Measurements on AlAs (F-43m) find an ionisation energy of 6 eV. When the (110) face of AlAs (aluminum arsenide) (18.2 Å thick film) is calculated with MS2, the ionization potential is 5.6 eV.